MoO2Cl2 adsorbed on Ru(0001), with a quarter layer of O in hcp hollows (2×2) (1.01 nm² cell, gas at 10 Pa) was studied in transition-state theory on rev-vdW-DF2//r2SCAN+rVV10 (remark: not checked against measurements), where its log10 of the equilibrium fractional coverage by the intact molecule, ignoring reactions (250 °C) equals 0.0.

Pentakis(dimethylamido)tantalum adsorbed on a full inhibitor layer of bis(dimethylamino)dimethylsilane (bound by SiMe2(NMe2)2 + H* → SiC4H12N* + C2H7N; 2.1 per nm²) on amorphous SiO2 with 4.1×10¹⁴ OH/cm² (1.45 nm² periodic slab, gas held at 10 Pa) was studied in transition-state theory on ωB97M-V//r2SCAN+rVV10 (remark: not checked against measurements; one patch of a glass that a learned potential made; the slab has a lower form; with estimated vibrations), where its log10 of the equilibrium fractional coverage by the intact molecule, ignoring reactions (250 °C) equals -7.9.

Tetraisopropoxohafnium adsorbed on a full inhibitor layer of acetic acid (bound by AcOH + NH2* → C2H3O2* + NH3; 4.3 per nm²) on NH2/NH-terminated amorphous Si3N4 (4.3 NH2/nm², 4.3 NH/nm²) (1.16 nm² periodic slab, gas held at 10 Pa) was studied in transition-state theory on HSE06-D3(BJ)//r2SCAN+rVV10 (remark: not checked against measurements; crowded by its periodic images; one patch of a glass that a learned potential made; the slab has a lower form; with estimated vibrations), where its log10 of the equilibrium fractional coverage by the intact molecule, ignoring reactions (250 °C) equals -10.8.

Tetrakis(dimethylamido)hafnium adsorbed on a full inhibitor layer of 3-hexyne (bound by hexyne + H* → C6H11*; 2.5 per nm²) on amorphous HfO2 with 6.7×10¹⁴ OH/cm² (1.19 nm² periodic slab, gas held at 10 Pa) was studied in transition-state theory on rev-vdW-DF2//r2SCAN+rVV10 (remark: not checked against measurements; one patch of a glass that a learned potential made; with estimated vibrations), where its log10 of the equilibrium fractional coverage by the intact molecule, ignoring reactions (250 °C) equals -9.6.

Within transition-state theory on optB88-vdW//r2SCAN+rVV10, tetrakis(dimethylamido)molybdenum adsorbed on a full inhibitor layer of butanethiol (bound by BuSH → C4H9* + S* + ½ H2; 2.7 per nm²), less one molecule per cell, on W (110), bare (1.48 nm² periodic slab, gas held at 10 Pa) (remark: not checked against measurements; it binds more strongly between the inhibitors; its electronic state is in doubt; rates may be too high at low temperature; with estimated vibrations) is found to have a log10 of the equilibrium fractional coverage by the intact molecule, ignoring reactions (250 °C) of -2.2.

TiCl4 adsorbed on amorphous Al2O3 with 7.2 OH per nm² (1.11 nm² cell, gas at 10 Pa) was studied in transition-state theory on rev-vdW-DF2//r2SCAN+rVV10 (remark: not checked against measurements; one patch of a glass that a learned potential made; the slab has a lower form), where its log10 of the equilibrium fractional coverage by the intact molecule, ignoring reactions (250 °C) equals -2.4.

Diethylzinc adsorbed on a full inhibitor layer of (dimethylamino)trimethylsilane (bound by SiMe3(NMe2) → SiC5H14N* + ½ H2; 2.0 per nm²) on Mo (110), bare (1.54 nm² periodic slab, gas held at 10 Pa) was studied in transition-state theory on optB88-vdW//r2SCAN+rVV10 (remark: not checked against measurements; the adsorbed precursor has a lower state, perhaps behind a barrier; the inhibitors move aside, over an unknown barrier; with estimated vibrations), where its log10 of the equilibrium fractional coverage by the intact molecule, ignoring reactions (250 °C) equals -4.1.

Within transition-state theory on optB88-vdW//r2SCAN+rVV10, MoCl5 adsorbed on a full inhibitor layer of benzenethiol (bound by PhSH → C6H5S* + ½ H2; 2.8 per nm²) on clean TiN(100) surface (1.78 nm² periodic slab, gas held at 10 Pa) (remark: not checked against measurements; with estimated vibrations) is found to have a log10 of the equilibrium fractional coverage by the intact molecule, ignoring reactions (400 °C) of 0.0.